Calculated properties

HSE gives AlBPSb in P3m1, No. 156 (under biaxial strain of +1% in the (0001) plane) a calculated energy gap of 1.3 eV.

HSE gives Ra₂SeF₂ in I4/mmm, No. 139 (remark: doubtful) an orientationally averaged effective hole mass (harmonic average) of 0.880 m₀.

r²SCAN gives InTi in Pmma, No. 51 (at the lattice parameters of TiAl) a mean nearest-neighbor separation of 2.759 angstrom and an average distance from the In site to its 12 nearest neighbors of 2.836 angstrom.

r²SCAN gives SrBO3 in P1 a volume per atom of 14 Å³ per atom.

GGA-PBEsol gives AlB2-type ZrB₂ in P6/mmm, No. 191 a lowest Γ-point phonon frequency excluding acoustic modes (imaginary reported as negative) of 463.1 cm-1.

GGA-PBEsol gives Ba₃BrCl₅ in Amm2, No. 38 a mean electronic dielectric constant ε∞ of 3.463 and a directionally averaged long-wavelength refractive index of 1.861.

r²SCAN predicts that Al3B2P3Sb2 in R3m (on the lattice of Al3B2P3As2) has a calculated energy gap of 0.0 eV.

r²SCAN predicts that Zn₂Hg₂CdS₅ in I-4m2, No. 119 has a formation enthalpy of -0.6 eV/atom.

r2SCAN+D3(BJ) gives In₂Mg₂Se₅ in P-3m1, No. 164 a formation enthalpy of -1.0 eV/atom.

DD-r2SCANH gives Zn4InGaO7 in P63/mmc (+1.2% biaxial strain in the (0001) plane) a calculated direct gap Eg,dir of 3.698 eV.

r2SCANh gives CdMg₅S₂Se₂Te₂ in P1, No. 1 (at the lattice parameters of Mg₅ZnS₂Se₂Te₂) a calculated direct gap Eg,dir of 2.976 eV.

GGA-PBEsol predicts that VFeF6 in R-3 (+1% biaxial strain in the (0001) plane) has a density of states within about 0.2 eV of the Fermi energy of 0.594 states/eV per atom, a degree of spin polarisation around EF of -100 %, a max. atomic spin moment ms of 3.763 μ_B, an energy difference ΔE with respect to the unstrained lattice of 0.057 meV atom⁻¹ and a mean in-plane normal stress in the tension-positive convention of 0.174 GPa.